SrCaTi2O6 (strontium calcium titanium oxide) (space group I-42m), +0.5% strain applied along the [110] axis by CHGNet 0.3.0 (machine-learned potential) => volume per atom 11.9 A^3/atom
CoPdB (cobalt palladium boride) (space group Ima2) by AM05 => mean density of states in a window of roughly ±0.2 eV centred on EF 0.958 states/eV per atom, DOS spin polarization near EF -42.62 %, maximum spin magnetic moment on a single atom 0.638 μB
In6Ga2Te3Se5 (space group Pm) by r2SCAN+D3(BJ) => hole conductivity effective mass (directional harmonic mean) 0.216 m_e
SnPtS4 (tin platinum sulfide) (space group P-3m1) by PBE+D3(BJ) => CBM effective mass 0.41 m_e
zinc-blende boron monophosphide, +2.4% (001) biaxial strain, out-of-plane dimension fixed by DFT-PBE => lowest ω_opt(Γ) (< 0 if imaginary) 760.0 cm-1, relative permittivity εr (electronic contribution, averaged over directions) 9.237; vs expt.: unstrained BP (zinc-blende, F-43m): electronic permittivity = 8.2
NbW3Se4Te4 (space group Pm), shear strain of +1.5% between the [010] and [100] directions by DFT (LDA) => computed band gap 0.00 eV
CoCu2Al3 (space group P4/mmm) by PET-OMat-S (machine-learned potential) => elastic constant C44 97.39 GPa, Hill-averaged Poisson ratio 0.331
TiVO4 (titanium vanadium oxide) (space group P2_1/m) by DFT-PBEsol => ΔHf -2.74 eV/atom